Simulation summary

Task: estimate the r2SCAN meta-GGA result for an H on metal at interstitial H (charge -1) in a-InGaO (In:Ga = 2:1) (remark: such values missed their lab check, which had only other elements; a learned potential made the glass; some sites aren't minima in HSE06; some sites include a lasting rearrangement of the glass; most sites probably have a lower form).
Answer: mean magnitude of the ²H quadrupolar coupling constant C_Q over 32 sites 0.059 MHz, ²H nuclear quadrupole coupling constant C_Q (absolute value, minimum over 32 sites) 0.034 MHz, maximum magnitude of the ²H quadrupolar coupling constant C_Q over 32 sites 0.095 MHz, SD (1σ) of abs(C_Q) for ²H over 32 sites 0.016 MHz, ²H quadrupole coupling constant magnitude C_Q averaged over the 3 sites where the ²H bonds to 1 Ga 0.078 MHz and ²H quadrupole coupling constant magnitude C_Q averaged over the 4 sites where the ²H bonds to 1 In 0.054 MHz